First-principles data

Compound	Symmetry	System	Functional	Remark	Result
tetragonal SrCaO2	I41/amd, No. 141	-	PBEsol	-	elastic stiffness constant C33 210.5 GPa; elastic stiffness constant C44 62.94 GPa; Voigt-Reuss-Hill Poisson ratio ν_VRH 0.232; speed of sound (longitudinal, polycrystalline) 6.675 km s⁻¹; polycrystalline shear wave velocity 3.942 km s⁻¹; θD from the mean sound velocity 523.7 K
monoclinic Li2YLuSeS3	Pm, No. 6	-	HSE06	-	calculated minimum vertical band gap 2.793 eV
orthorhombic La2NiRhGe6	Amm2, No. 38	-	PBEsol	-	speed of sound (longitudinal, polycrystalline) 4.727 km s⁻¹; polycrystalline shear wave velocity 2.547 km s⁻¹; θD from the mean sound velocity 318.1 K
cubic TiCoRuCu	F-43m, No. 216	-	HSE06	-	calculated Eg 0.00 eV
rhombohedral Li2Zn2PSb	R3m, No. 160	-	r2SCAN	without LO-TO splitting	ω_max(Γ) 382 1/cm
RhNi2Zn3	P4/mmm	-	PBEsol	-	density of states N(E) averaged over approximately EF ± 0.2 eV 0.358 states/eV per atom; arithmetic mean of the Voigt and Reuss shear moduli 65.37 GPa; E_Hill 175.0 GPa; elastic stiffness constant C11 210.3 GPa; elastic stiffness constant C12 177.1 GPa; elastic stiffness constant C13 151.5 GPa
tetragonal B2PAs	P-4m2, No. 115	-	LDA	without LO-TO splitting	ω_max(Γ) 768 1/cm
trigonal Nb2Ru	P-3m1, No. 164	P = 8 GPa	HISS	-	average volume per atom 15.6 Å3/atom